Simulation summary

- Rh3Al (I4/mmm), (100) surface, 3.8 Å film: DFT (LDA) D(E) averaged from about 0.2 eV below to about 0.2 eV above E_F 1.617 states/eV per atom
- IrPZr (10-10) (P-62m, no. 189), 11.0-Å-thick slab: DFT-HSE06 D(E) averaged from about 0.2 eV below to about 0.2 eV above E_F 0.184 states/eV per atom
- AuCoIn (11-20) (P3m1, no. 156), 8.9-Å-thick slab: DFT-r2SCAN D(E) averaged from about 0.2 eV below to about 0.2 eV above E_F 0.444 states/eV per atom, spin polarization near E_F -28.27 %, maximum local spin moment 1.886 Bohr magnetons
- BiSn2Sr2, (110) thin film, ~9 Å thick, indexed on the ordered crystal's axes, outermost Sn replaced by In: DFT-PBEsol D(E) averaged from about 0.2 eV below to about 0.2 eV above E_F 0.594 states/eV per atom
- FeNi5 (P4/mmm): DFT-PBEsol D(E) averaged from about 0.2 eV below to about 0.2 eV above E_F 1.283 states/eV per atom, spin polarization near E_F -70.68 %, maximum local spin moment 2.557 Bohr magnetons
- B2IrNi3, (100) thin film, ~11 Å thick ({111} of the parent cubic lattice), outermost Ir replaced by Pd: DFT-r2SCAN D(E) averaged from about 0.2 eV below to about 0.2 eV above E_F 0.395 states/eV per atom
- Ag3Sn4 (001) (C2/m, no. 12), 5.5-Å-thick slab: DFT (LDA) D(E) averaged from about 0.2 eV below to about 0.2 eV above E_F 0.536 states/eV per atom
- As2PdZr (P4/nmm, no. 129): r2SCAN+SOC D(E) averaged from about 0.2 eV below to about 0.2 eV above E_F 0.561 states/eV per atom
- GeHfNb2 (001) (Cmcm, no. 63), 8.1-Å-thick slab: DFT-PBEsol D(E) averaged from about 0.2 eV below to about 0.2 eV above E_F 0.929 states/eV per atom
- B2 RuV (110), 10.5-Å-thick slab: r2SCAN+SOC D(E) averaged from about 0.2 eV below to about 0.2 eV above E_F 1.124 states/eV per atom
- Ir2SnSr2 (100) (C2/c, no. 15), 9.9-Å-thick slab: DFT-r2SCAN D(E) averaged from about 0.2 eV below to about 0.2 eV above E_F 0.759 states/eV per atom
- MgAl2B6 (P6/mmm), (10-10) surface, 9.1 Å film: MS-B86bl D(E) averaged from about 0.2 eV below to about 0.2 eV above E_F 0.197 states/eV per atom